Computed values

According to r2SCAN meta-GGA, Au1 Sb1 Sn1 (space group R3̄m, No. 166) (remark: doubtful: it relaxed to a cell whose proportions differ from the given one's by over 8%) has an optical reflectivity at a wavelength of 589 nm of 63.48 %, an index of refraction n for 589 nm light of 3.200, an extinction coefficient κ (λ = 589 nm) of 4.173, an index of refraction n for 193 nm light of 0.800 and an extinction coefficient κ (λ = 193 nm) of 2.027.

According to GGA-PBEsol, TiNiAl3 (space group P3m1) (on the lattice of TiAgAl3) has an optical reflectivity at a wavelength of 589 nm of 41.86 %, an index of refraction n for 589 nm light of 3.264, an extinction coefficient κ (λ = 589 nm) of 2.068, an index of refraction n for 193 nm light of 0.793 and an extinction coefficient κ (λ = 193 nm) of 2.366.

According to r2SCAN meta-GGA, Ag3 Pt4 Sn1 (space group I4/mmm, No. 139) (-2.4% biaxial strain parallel to (110)) has an optical reflectivity at a wavelength of 589 nm of 59.80 %, an index of refraction n for 589 nm light of 2.509, an extinction coefficient κ (λ = 589 nm) of 3.557, an index of refraction n for 193 nm light of 1.536 and an extinction coefficient κ (λ = 193 nm) of 1.661.

According to GGA-PBEsol, NaO2I (space group C2/c) has an optical reflectivity at a wavelength of 589 nm of 21.58 %, an index of refraction n for 589 nm light of 2.634, an extinction coefficient κ (λ = 589 nm) of 0.481, an index of refraction n for 193 nm light of 1.582 and an extinction coefficient κ (λ = 193 nm) of 0.942.

According to mTASK, Au3Sn (space group I4/mmm) has an optical reflectivity at a wavelength of 589 nm of 76.60 %, an index of refraction n for 589 nm light of 2.096, an extinction coefficient κ (λ = 589 nm) of 5.122, an index of refraction n for 193 nm light of 1.269 and an extinction coefficient κ (λ = 193 nm) of 1.891.

According to r2SCAN meta-GGA, ordered In₀.₇₅Al₀.₂₅P₀.₅Sb₀.₅ (space group P3m1, No. 156) has an optical reflectivity at a wavelength of 589 nm of 35.74 %, an index of refraction n for 589 nm light of 3.920, an index of refraction n for 193 nm light of 1.128 and an extinction coefficient κ (λ = 193 nm) of 2.350.

At the r2SCAN meta-GGA level, C1 V2 W1 (space group Cmcm, No. 63) (remark: doubtful: two programs disagree under PBEsol) shows an optical reflectivity at a wavelength of 589 nm of 57.46 %, an index of refraction n for 589 nm light of 3.742, an extinction coefficient κ (λ = 589 nm) of 3.564 and an extinction coefficient κ (λ = 193 nm) of 2.616.

At the r2SCAN meta-GGA level, Ge2 Pb1 Si5 (space group Pmm2, No. 25) (at 8 GPa) shows an optical reflectivity at a wavelength of 589 nm of 40.43 %, an index of refraction n for 193 nm light of 1.061 and an extinction coefficient κ (λ = 193 nm) of 2.839.

According to r2SCAN meta-GGA, ordered TiP₀.₅Sb₀.₅ (space group P6₃/mmc, No. 194) (+2% axial strain in the [112̄0] direction) has an optical reflectivity at a wavelength of 589 nm of 42.97 %, an index of refraction n for 589 nm light of 3.286, an extinction coefficient κ (λ = 589 nm) of 2.163, an index of refraction n for 193 nm light of 1.772 and an extinction coefficient κ (λ = 193 nm) of 2.330.

According to GGA-PBEsol, Ag1 In4 Ta5 (space group P4/mmm, No. 123) (at 16 GPa) (remark: doubtful) has an optical reflectivity at a wavelength of 589 nm of 54.16 %, an index of refraction n for 589 nm light of 2.472, an extinction coefficient κ (λ = 589 nm) of 3.085 and an extinction coefficient κ (λ = 193 nm) of 2.434.

According to r2SCAN-L, D022 VAl3 (space group I4/mmm) (+1.2% shear strain between [100] and [001]) has an optical reflectivity at a wavelength of 589 nm of 55.79 %, an index of refraction n for 589 nm light of 5.326, an extinction coefficient κ (λ = 589 nm) of 2.858, an index of refraction n for 193 nm light of 0.941 and an extinction coefficient κ (λ = 193 nm) of 3.129.

At the DFT-LDA level, Al1 Au1 Mg3 Pt1 Y3 (space group P6̄, No. 174) shows an optical reflectivity at a wavelength of 589 nm of 62.12 %, an index of refraction n for 589 nm light of 2.196, an extinction coefficient κ (λ = 589 nm) of 3.602, an index of refraction n for 193 nm light of 1.052 and an extinction coefficient κ (λ = 193 nm) of 1.949.